Simulation summary

crystal & space group & functional & remark & result \\
\hline
Cu2Al3 & I4/mmm & HSE06 & - & density of states within about 0.2 eV of the Fermi level 0.292 states/eV per atom \\
orthorhombic Au2 S1 Te1 & Cmc21 & PET-OMAD-S (machine-learned potential) & without LO-TO splitting & highest zone-center phonon 275 cm-1 \\